First-principles data

crystal  space group  case  theory  remark  result
indium chloride (InCl₃)  -  2D slab  DFT-PBEsol  doubtful: two programs disagree under PBEsol  reciprocal of the direction-averaged inverse hole effective mass 1.986 mₑ
hafnium zirconium tantalum telluride (HfZrTaTe₆)  Cm  -  rVV10  -  density of states N(E) averaged over approximately EF ± 0.2 eV 0.492 states/eV per atom; G_VRH 20.43 GPa; isotropic Young's modulus in the Voigt–Reuss–Hill (VRH) scheme 50.43 GPa; isotropic Poisson ratio (VRH) 0.234
ordered PbCd₀.₅Zn₀.₅Se₂  Pmmm  -  DFT (LDA)  -  density of states N(E) averaged over approximately EF ± 0.2 eV 0.217 states/eV per atom
BiGaIn₄P₄  R3m  -  DFT (LDA)  doubtful: it includes the strain energy of another functional's geometry  E_form -0.11 eV/atom